First-principles data

amorphous SiO2 with 4.1 OH per nm², tricarbonyl(trimethylenemethane)ruthenium adsorbed on a full inhibitor layer of HCOOH (bound by HCOOH + OH* → CHO2* + H2O; 4.1 per nm²), less one molecule per cell,, 1.45 nm² cell
functional: transition-state theory on optB88-vdW//r2SCAN+rVV10
remark: not checked against measurements; one patch of a glass that a learned potential made; the slab has a lower form; with estimated vibrations
Arrhenius activation energy of molecular desorption (250 °C): 0.62 eV
log10 of the rate constant of molecular desorption in s⁻¹ (150 °C): 10.1
log10 of the rate constant of molecular desorption in s⁻¹ (250 °C): 11.5
log10 of the rate constant of molecular desorption in s⁻¹ (350 °C): 12.5